Computed values

PET-OMat-S (machine-learned potential) run on intermetallic NiCu2Al3 (P4/mmm, no. 123) finished: bulk modulus = 132 GPa
HSE06@PBE run on defect chalcopyrite HgGa2Se4 (I-4) finished: theoretical band gap = 1.80 eV; vs experiment: band gap 1.95 eV (300 K, unpolarized, optical absorption)
GGA-PBEsol run on calcium scandium niobium oxide Ca2ScNbO6 (Pmm2, no. 25) finished: theoretical smallest direct gap = 2.597 eV
GGA-PBE run on cubic perovskite barium ruthenium trioxide, uniaxially strained by -1% along [111] finished: spin polarisation near the Fermi level = -0.05 %
PBE+U run on gadolinium molybdenum carbide Gd2MoC2 (Pnma, no. 62) finished: largest spin moment on one atom = 6.940 μB
GGA-PBEsol run on lithium silver gallium sulfide LiAgGa2S4 (I-42m, no. 121) finished: hole mass (harmonic mean over directions) = 0.832 m_e
r²SCAN run on intermetallic WMo (Cmmm, no. 65), biaxially strained by +1.5% in the (010) plane finished: density of states within about 0.2 eV of the Fermi level = 0.485 states/eV per atom, mean Fermi velocity = 8.500 10⁵ m/s
GGA-PBE run on MgZnF4 (Cmmm), +1.5% shear strain between [010] and [001] finished: energy relative to the unstrained cell = 0.341 meV/atom, shear stress = 0.623 GPa